Simulation summary

formula	symmetry	case	method	remark	result	lab value
B20 FeSi	-	-2% biaxial strain in the (111) plane	SevenNet-l3i5 (machine-learned potential)	-	strain-induced change in total energy 9.407 meV per atom; half-trace of the in-plane stress tensor (compression negative) -7.014 GPa	-
intermetallic AuCuSn2	#164	-	AM05+SOC	-	D(E) averaged from about 0.2 eV below to about 0.2 eV above E_F 0.323 states/eV per atom; ⟨v_F⟩ 11.20 10⁵ m/s	-
In6PAs3Sb2	P3m1	-	r2SCAN	-	formation energy per atom -0.11 eV per atom	-
S1 Se1 Ti1	-	2D sheet	PBEsol	-	nearest-neighbor distance averaged over all atoms 2.441 Å; height difference Δz between the highest and lowest atoms 2.975 Å; a 3.407 Å; average Ti-site bond length (6 nearest neighbors) 2.469 Å	-
PbSi7	Pm	-	LDA	doubtful: it includes the strain energy of another functional's geometry	formation energy per atom 0.16 eV per atom	-
lanthanum ruthenium scandium oxide La2RuScO6	#123	-	PET-OMat-S (machine-learned potential)	-	volume per atom 13.0 A^3/atom	-
In2GaAs3	I-4m2	-2.4% biaxial strain in the (001) plane	HSE06	-	calculated min. direct gap 0.413 eV	-
Al1 Ga1 In2 Lu2 N6	#6	-	PW91	-	effective mass of electrons 0.16 mₑ	-
1T-SnSe2	P-3m1	-	PBE+D3(BJ)	-	ρ_calc 5.989 g/cm3; nearest-neighbor distance averaged over all atoms 2.732 Å; a 3.841 Å; unit cell dimension c 6.003 Å; average Sn-site bond length (6 nearest neighbors) 2.732 Å	density = 6.01 g/cm³ (trigonal), a = 3.81, c = 6.14 Å (single crystal)
intermetallic PdAu4Cu3Sn4	#12	-	PBE	-	volume per atom 19.0 A^3/atom	-
Al1 Ga2 In1 O8 Zn2	#6	-1.5% uniaxial strain along [100], other dimensions held	PBEsol	-	nearest-neighbor distance averaged over all atoms 1.928 Å; min. O–1NN distance 1.838 Å; longest O bond length in the first coordination shell 2.220 Å	-
Ge3 Ni4 Si1	#8	-2.4% uniaxial strain along [100]	PBEsol	-	longest Si bond length in the first coordination shell 2.391 Å; ⟨ε_⊥⟩ 0.670 %	-